Simulation summary

Crystal & System & Method & Remark & Result \\
\hline
gas-phase reaction Se(nPr)2 → Se(nPr) + nPr & - & r2SCAN-D4//PBE0-D3(BJ) & - & bond dissociation enthalpy at 298 K 245.9 kJ/mol \\
Si & $\mathrm{S_{Si}}$–$\mathrm{Zn_{Si}}$ center, charge 0, atom: Zn with 3 Si at 2.34 Å and 1 S at 2.61 Å, part of the defect & PBEsol ΔSCF on r2SCAN geometries & such values missed their lab check, which had only other elements; one k-point can split like atoms by about 0.3 eV & core-level Zn 2p binding-energy shift (relative to Zn on Si's site at charge -2) 0.93 eV \\
amorphous InGaZnO4 & O atom (bonded to 3 In and 1 Zn; 3.87 Å from the defect) at an O vacancy (charge 0; the missing O was bonded to 1 In and 3 Zn; nearest metals Zn at 1.7 Å, Zn at 1.9 Å, In at 2.0 Å, Zn at 2.5 Å and Ga at 3.5 Å) & r2SCAN & not checked against measurements; a learned potential made the glass; it may ionize in a larger cell; with the core hole its sign may differ & initial-state O 1s binding-energy shift (relative to its element's mean in the defect-free film) -0.26 eV; initial-state O 1s binding-energy shift (relative to the same atom without the defect) 0.06 eV \\
Ru(0001) with a quarter monolayer of atomic oxygen adsorbed at hcp hollows in a (2×2) arrangement & Cl atom (in Cl3Ti; bonded to Ti, and to Ru of the surface; one of 2 alike) of the adsorbed product of the step TiCl4 → TiCl3* + Cl*, θ = 0.99 nm⁻² & r2SCAN ΔSCF on r2SCAN+rVV10 geometries & not checked against measurements; the product may have lower forms & core-level Cl 2p3/2 binding-energy shift (relative to Cl bonded to Ti in gaseous TiCl4, after adding the adsorbate-free surface's work function) -2.64 eV; initial-state part of the Cl 2p3/2 shift (relative to Cl bonded to Ti in gaseous TiCl4, after adding the adsorbate-free surface's work function) -0.24 eV; final-state (screening) part of the Cl 2p3/2 shift (relative to Cl bonded to Ti in gaseous TiCl4, after adding the adsorbate-free surface's work function) -2.40 eV \\